Computed values

Calculations on ZrPtS4 in P2/m with r2SCAN yield a harmonic average of the effective mass of holes over crystal directions of 0.535 m₀.